Calculated properties

## orthorhombic Ba2 O7 Ta2 (space group No. 63), holes
HSE06 + SOC results
Seebeck coefficient (1e+18 cm⁻³ doping, 600 K): 766 uV/K
Seebeck coefficient (1e+19 cm⁻³ doping, 600 K): 568 uV/K
Seebeck coefficient (1e+20 cm⁻³ doping, 600 K): 371 uV/K
Seebeck coefficient (1e+21 cm⁻³ doping, 600 K): 188 uV/K

## trigonal Ge2 La6 S14 Zn1 (space group No. 143), holes
HSE06 + SOC results
Seebeck coefficient (1e+18 cm⁻³ doping, 600 K): 639 uV/K
Seebeck coefficient (1e+19 cm⁻³ doping, 600 K): 442 uV/K
Seebeck coefficient (1e+20 cm⁻³ doping, 600 K): 256 uV/K
Seebeck coefficient (1e+21 cm⁻³ doping, 600 K): 118 uV/K

## orthorhombic La1 N2 O1 Ta1 (space group No. 69), holes
r2SCAN + SOC results
remark: The undoped crystal's own electrons and holes change the coefficient by 10 μV/K or more up to 10¹⁹ per cm³ at 900 K, and the second set's often at heavier doping and lower temperature too. Those values hang on the gap, and on giving electrons and holes the same relaxation time. r2SCAN usually makes a gap too narrow. HSE06 gives these bands a gap of 1.60 eV
Seebeck coefficient (1e+18 cm⁻³ doping, 600 K): 693 uV/K
Seebeck coefficient (1e+19 cm⁻³ doping, 600 K): 495 uV/K
Seebeck coefficient (1e+20 cm⁻³ doping, 600 K): 301 uV/K
Seebeck coefficient (1e+21 cm⁻³ doping, 600 K): 126 uV/K

## monoclinic Ba1 Ge2 O7 Zr1 (space group No. 5), holes
HSE06 + SOC results
Seebeck coefficient (1e+18 cm⁻³ doping, 600 K): 771 uV/K
Seebeck coefficient (1e+19 cm⁻³ doping, 600 K): 573 uV/K
Seebeck coefficient (1e+20 cm⁻³ doping, 600 K): 376 uV/K
Seebeck coefficient (1e+21 cm⁻³ doping, 600 K): 189 uV/K

## monoclinic F1 Li1 O4 Si1 Sr2 (space group No. 11), electrons
r2SCAN + SOC results
Seebeck coefficient (1e+18 cm⁻³ doping, 600 K): -491 uV/K
Seebeck coefficient (1e+19 cm⁻³ doping, 600 K): -296 uV/K
Seebeck coefficient (1e+20 cm⁻³ doping, 600 K): -122 uV/K

## Bi2Te3 (space group R3m), holes
HSE06 + SOC results
Seebeck coefficient (1e+18 cm⁻³ doping, 600 K): -74 uV/K
Seebeck coefficient (1e+19 cm⁻³ doping, 600 K): 148 uV/K
Seebeck coefficient (1e+20 cm⁻³ doping, 600 K): 236 uV/K
Seebeck coefficient (1e+21 cm⁻³ doping, 600 K): 115 uV/K

## trigonal Ga1 O3 Si1 (space group No. 162), holes
HSE06 + SOC results
Seebeck coefficient (1e+18 cm⁻³ doping, 600 K): 573 uV/K
Seebeck coefficient (1e+19 cm⁻³ doping, 600 K): 376 uV/K
Seebeck coefficient (1e+20 cm⁻³ doping, 600 K): 194 uV/K
Seebeck coefficient (1e+21 cm⁻³ doping, 600 K): 98 uV/K

## tetragonal Pt4 S3 Se1 (space group No. 115), electrons
r2SCAN + SOC results
remark: The undoped crystal's own electrons and holes change the coefficient by 10 μV/K or more up to 10¹⁸ per cm³ at 600 K and up to 10¹⁹ at 900 K, and the second set's often at heavier doping and lower temperature too. Those values hang on the gap, and on giving electrons and holes the same relaxation time. r2SCAN usually makes a gap too narrow. HSE06 gives these bands a gap of 1.44 eV
Seebeck coefficient (1e+18 cm⁻³ doping, 600 K): -324 uV/K
Seebeck coefficient (1e+19 cm⁻³ doping, 600 K): -407 uV/K
Seebeck coefficient (1e+20 cm⁻³ doping, 600 K): -224 uV/K
Seebeck coefficient (1e+21 cm⁻³ doping, 600 K): -94 uV/K

## cubic In1 Ir1 Ru1 Ti1 (space group No. 216), electrons
r2SCAN + SOC results
remark: The undoped crystal's own electrons and holes change the coefficient by 10 μV/K or more up to 10²¹ per cm³ at 300 K, up to 10²¹ at 600 K and up to 10²¹ at 900 K, and the second set's often at heavier doping and lower temperature too. Those values, of which some even have their sign reversed, hang on the overlap, and on giving electrons and holes the same relaxation time. HSE06 gives these bands a gap of 0.26 eV
Seebeck coefficient (1e+18 cm⁻³ doping, 600 K): -9 uV/K
Seebeck coefficient (1e+19 cm⁻³ doping, 600 K): -12 uV/K
Seebeck coefficient (1e+20 cm⁻³ doping, 600 K): -35 uV/K
Seebeck coefficient (1e+21 cm⁻³ doping, 600 K): -100 uV/K

## orthorhombic Al2 Hf1 O5 (space group No. 63), electrons
HSE06 + SOC results
Seebeck coefficient (1e+18 cm⁻³ doping, 600 K): -545 uV/K
Seebeck coefficient (1e+19 cm⁻³ doping, 600 K): -353 uV/K
Seebeck coefficient (1e+20 cm⁻³ doping, 600 K): -202 uV/K
Seebeck coefficient (1e+21 cm⁻³ doping, 600 K): -95 uV/K

## trigonal Mg1 O6 Pd1 Te1 (space group No. 163), electrons
HSE06 + SOC results
Seebeck coefficient (1e+18 cm⁻³ doping, 600 K): -805 uV/K
Seebeck coefficient (1e+19 cm⁻³ doping, 600 K): -607 uV/K
Seebeck coefficient (1e+20 cm⁻³ doping, 600 K): -409 uV/K
Seebeck coefficient (1e+21 cm⁻³ doping, 600 K): -214 uV/K

## orthorhombic Ba1 Bi2 O6 (space group No. 70), electrons
r2SCAN + SOC results
Seebeck coefficient (1e+18 cm⁻³ doping, 600 K): -489 uV/K
Seebeck coefficient (1e+19 cm⁻³ doping, 600 K): -294 uV/K
Seebeck coefficient (1e+20 cm⁻³ doping, 600 K): -123 uV/K